Computed values

HfO2:Sn (2 nm, uncomplexed Sn) on SiO2 (1.6 nm) with dipole = +0.3 V | HSE06 | binding energy E_bind: 0.000 eV